Simulation summary

crystal & space group & system & theory & remark & result \\
\hline
a-HfO$_2$ (6.7 OH/nm²) & - & reaction O-H* + HfCp(NMe2)3 → O-Hf(C5H5)(NMe2)2* + HNMe2 (HfCp(NMe2)3 = (cyclopentadienyl)tris(dimethylamido)hafnium) at a full inhibitor layer of methanethiol (bound by MeSH + OH* → CH3S* + H2O; 3.3 per nm²), less one molecule per cell,, 1.19 nm² supercell, gas pressure 10 Pa & transition-state theory on rev-vdW-DF2//r²SCAN+rVV10 & not checked against measurements; a spectator ligand has slipped on or left its metal; one patch of a glass that a learned potential made; with estimated vibrations & log10 of the net rate per site in s⁻¹, ignoring competing reactions (150 °C) 0.8; log10 of the net rate per site in s⁻¹, ignoring competing reactions (250 °C) -0.3; log10 of the net rate per site in s⁻¹, ignoring competing reactions (350 °C) -1.0 \\
V_O+NH near the interface of amorphous HfO$_2$ on amorphous In$_2$O$_3$ & - & depth in a-In$_2$O$_3$ = 1.3 Å, relative to interface 1 & HSE & one site in one model; the passivant doesn't stay bonded at the defect; its depth differs with its charge; this method missed its lab check & isotropic N-14 hyperfine coupling of the atom with the most spin (charge state +3) 22.0 MHz \\
decomposition SiF$_2$N(CH$_3$)$_2$* → SiFN(CH$_3$)$_2$* + F* over Si-terminated PtSi(011), indexed with b < a < c & - & - & RPBE//rev-vdW-DF2 & not checked against measurements & reaction energy (each species adsorbed separately) -0.08 eV \\
a free-standing (111) film of 3 cation layers cut from polar orthorhombic (Pca21) ZrO2 & - & polar axis c, with 4 H2O taken up on each face per 46 Å² cell & HSE06 on r²SCAN+rVV10 geometries & not checked against measurements; some molecules are loosely bound and turn easily; sensitive to the arrangement of H; the k-mesh can miss a band edge & ionisation energy (polarization's positive face) 5.94 eV; ionisation energy (polarization's negative face) 6.54 eV; electron affinity (polarization's positive face) 0.96 eV; electron affinity (polarization's negative face) 1.55 eV; calculated band gap (counting any surface states) 5.0 eV \\
amorphous InGaZnO_x (In/Ga/Zn molar ratio 3/1/1) & - & O atom (bonded to 3 In and 1 Ga; 2.88 Å from the defect) at interstitial H (charge +1; as a hydroxyl; nearest metals In at 2.4 Å, In at 2.5 Å, In at 2.6 Å, Ga at 3.1 Å and In at 3.1 Å) & r²SCAN & not checked against measurements; a learned potential made the glass; without the cell's charged background, about 0.2 eV higher per unit of positive charge; with the core hole its sign may differ & initial-state O 1s binding-energy shift (relative to its element's mean in the defect-free film) 0.50 eV; initial-state O 1s binding-energy shift (relative to the same atom without the defect) 0.09 eV \\
an isolated pair of neutral Ga and Zr atoms & - & lowest electronic state found, spin-unrestricted & scalar-relativistic r²SCAN & - & expectation value of S² (0.3 Å apart) 3.75; expectation value of S² (0.35 Å apart) 0.75; expectation value of S² (0.4 Å apart) 0.89; expectation value of S² (0.45 Å apart) 0.76; expectation value of S² (0.5 Å apart) 0.76; expectation value of S² (0.6 Å apart) 3.76 \\
aluminum (Al) & Fm$\bar{3}$m & (111)-oriented surface, Al atom 2.32 Å beneath the top atom of a relaxed 1×1 slab, 16.1 Å thick, cleaved across a 2.30 Å interlayer gap & r²SCAN & - & outward displacement from the bulk site 0.00 Å; lateral displacement from the bulk site 0.00 Å; Bader charge -0.02 e; shortest Al-Al distance 2.818 Å \\
hydrogen interstitial defect in amorphous In-Ga-Zn oxide of metal composition In:Ga:Zn = 4:2:3 & - & site-averaged & HISS & a learned potential made the glass; not checked against measurements; some of its traps are shallow in r2SCAN, and may ionise in a larger cell & transition level below conduction band (+1/-1) -0.48 eV; transition level below conduction band (+1/-1, after any downhill hop at each charge) -0.49 eV \\
*Mo(NH$_2$)Cl$_5$ → *Mo(HCl)(NH)Cl$_4$ on β-Mo$_2$N(001) (Mo/N termination) & - & - & r²SCAN+rVV10//rev-vdW-DF2 & this method puts whole depositions too far uphill; may include the slab's own magnetism & reaction energy (each species adsorbed separately) 0.61 eV \\
amorphous InGaZnO_x (In/Ga/Zn molar ratio 1/1/2) & - & Zn atom (with a share of the trapped electrons; neighbours O at 1.94, 1.99 and 1.99 Å; nearest metal In at 2.53 Å; 4.38 Å from the defect) at interstitial H (charge -1; as a hydroxyl; nearest metals Zn at 2.6 Å, Zn at 2.6 Å, Ga at 2.6 Å, Ga at 2.6 Å and In at 2.9 Å) & LAK on r²SCAN geometries & such values missed their lab check; a learned potential made the glass; metals trap two of the electrons, and in HSE06 such forms are almost never as stable as charge +1; includes a lasting rearrangement of the glass & quadrupole coupling C_Q of ⁶⁷Zn 25.6 MHz; field-gradient asymmetry η 0.49 \\
NO/Ru(0001) with 1.3 preadsorbed C6H5C2H5 per nm² & - & 1.59 nm² cell, PhEt: ethylbenzene & optB88-vdW//rev-vdW-DF2 & the same calculation in rev-vdW-DF2 missed its lab check on clean surfaces; the clean surface's cell may differ in width & change in adsorption energy from the clean surface (positive if weaker) -0.08 eV \\
gas-phase reaction Rh(acac)(cod) + H2 → RhH(cod) + Hacac & - & acac: acetylacetonato, cod: 1,5-cyclooctadiene & transition-state theory on ωB97M(2)//PBE0-D3(BJ) & not checked against measurements; the saddle lies below the separated products; oxidative addition wasn't searched & log10 of the rate per molecule in s⁻¹ under 100 Pa of the co-reactant (200 °C) -9.9; log10 of the rate per molecule in s⁻¹ under 100 Pa of the co-reactant (300 °C) -6.5; log10 of the rate per molecule in s⁻¹ under 100 Pa of the co-reactant (400 °C) -4.9 \\
the 180° domain wall on (11-20) in wurtzite ZnS & - & the armchair inversion boundary, at +2% biaxial strain across the polar axis & r²SCAN+rVV10 & - & mean bond length of Zn (inside a domain) 2.348 Å; mean bond length of Zn (at the wall) 2.348 Å; mean bond length of Zn (at the moving wall's transition state) 2.340 Å \\
amorphous In-Zn oxide (In:Zn = 1:3) & - & O atom (bonded to 2 In and 3 Zn; to 2 In and 2 Zn without the defect; 3.79 Å from the defect) at interstitial H (charge -1; as a hydroxyl; nearest metals Zn at 2.2 Å, Zn at 2.3 Å, In at 2.5 Å, In at 2.6 Å and In at 2.6 Å) & r²SCAN & such values missed their lab check; a learned potential made the glass; it may ionize in a larger cell; metals trap two of the electrons, and in HSE06 such forms are almost never as stable as charge +1; includes a lasting rearrangement of the glass; the sign means little, as η is near 1 & quadrupole coupling C_Q of ¹⁷O 1.31 MHz; field-gradient asymmetry η 0.96 \\
Fe adatom on free-standing graphene with a divacancy having 4 edge C atoms substituted by O & - & - & HSE06+rVV10 on r²SCAN+rVV10 geometries & not checked against measurements; a lower path may be missing; a trap on the path costs more to leave; assumes that the spin changes freely & barrier to pass through the sheet from where it lands 1.61 eV \\
H$_2$PO$_4$⁻-induced splitting of SiF$_3$-OSiH$_3$ (SiO$_2$ model cluster) at its Si–O bond under aqueous conditions & - & with 3 extra explicit water molecules and 1 M etchant, via an associative route & r²SCAN-D4/SMD//B3LYP-D4 & this method missed its lab check & Gibbs energy of the reactant complex relative to the separated reactants (25 °C) 20.3 kJ/mol; Gibbs energy of the first intermediate relative to the separated reactants (adduct, 25 °C) -21.2 kJ/mol; Gibbs energy of the second transition state relative to the separated reactants (Si-O forms, 25 °C) -2.2 kJ/mol; Gibbs energy of the second intermediate relative to the separated reactants (adduct, 25 °C) -21.1 kJ/mol; Gibbs energy of the third transition state relative to the separated reactants (2 H transfers, 25 °C) -10.2 kJ/mol; Gibbs energy of the third intermediate relative to the separated reactants (adduct, 25 °C) -5.3 kJ/mol \\
the gas-phase ion-pair formation e⁻ + Si(allyl)F3 → SiF3⁻ + allyl⁺ + e⁻ & - & - & ωB97M-V//ωB97X-D3(BJ) & not checked against measurements & thermochemical threshold energy at 0 K 9.14 eV \\
Si$_{0.5}$Ge$_{0.5}$(100)(2×1) surface with one hydrogen atom bonded to each end of every dimer & - & O atom (bonded to 2 Si of the surface) of adsorbed atomic O, at a coverage of 0.82/nm² & HSE06 ΔSCF on r²SCAN+rVV10 geometries & one random arrangement of the alloy; a bond of the surface opens & core-level O 1s binding energy (from the vacuum level of the adsorbate-free surface, calibrated to one measured line) 535.75 eV \\
α-cristobalite SiO2(101) with 4.9 single silanols per nm² & - & etch step (*O)3SiCl + H2O(g) → (*O)2SiCl(OH) + *OH (H2O breaking the Si-O back bond), 1.63 nm² cell & transition-state theory on RPBE//r²SCAN+rVV10 & r2SCAN+rVV10 missed its lab check on barriers; a higher saddle may lie on the way & log10 of the rate of crossing the barrier in s⁻¹ (from the gas at 1 Torr, per free site, 25 °C) -23.2; log10 of the rate of crossing the barrier in s⁻¹ (from the gas at 1 Torr, per free site, 250 °C) -12.4; log10 of the rate of crossing the barrier in s⁻¹ (from the gas at 1 Torr, per free site, 600 °C) -6.5; log10 of the rate constant of crossing the barrier in s⁻¹ (from the adsorbed state, 25 °C) -17.4; log10 of the rate constant of crossing the barrier in s⁻¹ (from the adsorbed state, 250 °C) -4.8; log10 of the rate constant of crossing the barrier in s⁻¹ (from the adsorbed state, 600 °C) 1.9 \\
the gas-phase reaction Al(CH3CH(CH3)O)(C2H5)2 → Al(C2H5)2(CH3) + CH3CHO & - & - & ωB97M-V//PBE0-D3(BJ) & this method missed its lab check on main-group barriers; the saddle lies below the separated products & activation enthalpy at 298 K (one step) 156.2 kJ/mol \\
α-Al2O3 & R-3c & In on Al's site, charge +1, spin 1/2, about C1 symmetry, nucleus: Al with 6 O at 1.85 to 1.97 Å, 3.23 Å from the atom with the most spin & r²SCAN on HSE06 geometries & the isotropic part lacks core polarization & isotropic ²⁷Al hyperfine coupling a -6.80 MHz; axial ²⁷Al hyperfine coupling b (A∥ = a + 2b) 0.48 MHz \\
niobium phosphide (NbP) & I4$_1$md & suspended (100)-oriented film, 0.67 nm in thickness,, thickness of 4 atomic planes & r²SCAN & this method missed its lab check on elements' work functions & work function 4.75 eV \\
amorphous In-Ga oxide (In:Ga = 1:5) & - & O atom (bonded to 3 Ga; 3.05 Å from the defect) (the lower in coupling of 2 such) at an O vacancy (charge 0; the missing O was bonded to 3 Ga; nearest metals Ga at 1.5 Å, Ga at 1.6 Å, Ga at 2.3 Å, In at 3.1 Å and Ga at 3.4 Å) & r²SCAN & such values missed their lab check; a learned potential made the glass & quadrupole coupling C_Q of ¹⁷O 4.86 MHz; field-gradient asymmetry η 0.30 \\
amorphous InGaZnO_x (In/Ga/Zn molar ratio 1/4/1) & - & In atom (neighbours O at 2.07, 2.11, 2.16, 2.25 and 2.37 Å; nearest metal Zn at 3.15 Å; 6.42 Å from the defect) at an O vacancy holding one H (charge 0; as H on metal; the missing O was bonded to 3 Ga; nearest metals Ga at 1.8 Å, Ga at 2.0 Å, Ga at 2.3 Å, In at 2.9 Å and Zn at 3.1 Å) & r²SCAN & not checked against measurements; a learned potential made the glass; the structure isn't a minimum in HSE06; this method's Ga and In couplings were 30 to 70% too small in two measured radicals; the isotropic part lacks core polarization; this form is never the stable one in HSE06 & isotropic ¹¹⁵In hyperfine coupling 51.6 MHz; principal ¹¹⁵In hyperfine value (smallest in size) 50.3 MHz; principal ¹¹⁵In hyperfine value (middle in size) 50.3 MHz; principal ¹¹⁵In hyperfine value (largest in size) 54.3 MHz \\